First-principles data

* sudburyite (PdSb) (P63/mmc), (11-20) surface, 6.1 Å film: LDA WF 4.85 eV
* trigonal MoTiN2 (P3m1, trigonal): LDA near-Fermi-level density of states (DOS, window half-width ≈ 0.4 eV) 0.476 states/eV per atom, maximum atom-resolved spin moment 0.000 μB
* cubic Co4MoTa (F-43m, cubic), Au_Co defect, 1/16 substitution: PBEsol near-Fermi-level density of states (DOS, window half-width ≈ 0.4 eV) 1.511 states/eV per atom
* alpha-cristobalite silicon(IV) oxide (P4_32_12, tetragonal), Sb_Si defect, 1/8 substitution: HSE06@PBE calculated widest gap in the density of states around EF 3.252 eV, calculated gap between the highest occupied and lowest unoccupied levels 1.874 eV, cell spin magnetic moment 1 μB, maximum atom-resolved spin moment 0.192 μB [experiment: undoped SiO2 (amorphous, fused silica): band gap 9.0 eV (298 K)]
* rhombohedral InCdScO4 (R3m, rhombohedral), (11-20) slab, 3.4 Å slab: PBE0 calculated E_gap 4.29 eV
* trigonal GaIn3Se3S (P3m1, trigonal), Ge_In defect (site 1 of 3), biaxially strained by +3% in the ordered crystal's own (0001) plane, 1 out of 12: PBE+D3(BJ) substitution energy 1.26 eV
* hexagonal SnWS4 (P-6m2, hexagonal): PBE+D3(BJ) unit-cell parameter a 3.362 Å, cell length c 11.98 Å, ρ 6.099 g/cm³, ⟨dNN⟩ 2.501 Å, average nearest-neighbor distance around Sn (CN = 6) 2.545 Å
* ZrSiC2 (P3m1), neutral C vacancy (next to 1 Si and 3 Zr), 32-atom cell: r²SCAN mean outward relaxation of the nearest neighbours around the defect -0.090 Å, max. displacement of host atoms 0.148 Å
* tetragonal Ru2ThGe2 (I4/mmm, tetragonal), Bi_Ge defect, 1/10 substitution: PET-MAD-S 1.6 (machine-learned potential) substitution energy 1.99 eV
* 1T-TiSe2 (P-3m1), neutral Li interstitial, 27-atom cell: PBE+D3(BJ) max. displacement of host atoms 0.065 Å
* monoclinic NiPtGeSi (P2_1/m, monoclinic), (010) slab, 3.6 Å slab: PBE ⟨dNN⟩ 2.293 Å, separation of the film's two opposite outermost atomic planes 3.200 Å, minimum interatomic distance 2.212 Å
* alpha-titanium (P6_3/mmc, hexagonal), neutral B_i defect, 36-atom host supercell, chemical potentials taken from the elemental phases: PET-OMAD-S (machine-learned potential) ΔEf -0.02 eV
* orthorhombic AlGaPN (I2_12_12_1, orthorhombic): optB88-vdW electron effective mass 0.20 m0
* BaO10 (P4/mcc): PBE+D3(BJ) near-Fermi-level density of states (DOS, window half-width ≈ 0.4 eV) 0.607 states/eV per atom
* trigonal GaAl5P3As3 (P31m, trigonal): SevenNet-0 (machine-learned potential) polycrystalline P-wave velocity 6.133 km/s, polycrystalline transverse sound velocity 3.215 km/s, θD from the mean sound velocity 380.9 K
* trigonal GaInCu2O4 (P-3m1, trigonal), Si_Ga defect, 1/4 substitution: PBE calculated gap between the highest occupied and lowest unoccupied levels 0.000 eV